Simulation summary

| formula | theory | energy from the start [eV] |
|---|---|---|
| Si: the Si(001) surface with 1 B, 1 C, 1 Si and 1 H added, structure c951d0 | r2SCAN meta-GGA | -2.07 |